{"compound": "Sc5IrIn4", "space_group": "P4/mmm", "system": "+0.5% (001) biaxial strain", "method": "WC", "DOS within ~0.2 eV of E_F [states/eV per atom]": 0.827}
{"compound": "In2SeS", "space_group": "R3m", "method": "rev-vdW-DF2", "K_0 [GPa]": 27}
{"compound": "AgCdAlTe3", "space_group": "Cm", "system": "biaxially strained by +1.6% in the (001) plane, cell otherwise fixed", "method": "HSE06", "calculated VBM–CBM gap [eV]": 1.2}
{"compound": "Ta4Mo3", "space_group": "C2/m", "method": "PET-OMAD-S (machine-learned potential)", "cell volume per atom [Å3/atom]": 17}
{"compound": "Co4Pd", "space_group": "I4/mmm", "system": "-1.5% biaxial strain in the (100) plane", "method": "PBEsol", "c [Å]": 17.01, "calculated density [g/cm³]": 10.17, "mean nearest-neighbor separation [Å]": 2.417, "smallest first-neighbour distance of cobalt [Å]": 2.390, "largest Co–ligand distance in the first coordination shell [Å]": 2.611, "strain component in the direction normal to (100) [%]": 1.176}
{"compound": "MgSnSi2O6", "space_group": "R-3", "method": "r2SCANh", "calculated VBM–CBM gap [eV]": 3.5}
{"compound": "Sr3MgFe2O9", "space_group": "P-3m1", "system": "-1.5% (0001) biaxial strain", "method": "PBEsol", "total magnetic moment per atom [μB/atom]": 0.0}
{"compound": "In6GaSb7", "space_group": "R3", "method": "LDA", "cell volume per atom [Å3/atom]": 33}